LDA gives a neutral Al vacancy in AlN (F-43m) (54-atom cell, Al-rich) (remark: doubtful: it includes the strain energy of another functional's geometry) a formation energy E_f of 9.82 eV.